Computed values

HSE06 predicts that Pd diffusing interstitially in diamond-cubic Si (q = 0) has a migration barrier (in all three dimensions) of 0.15 eV.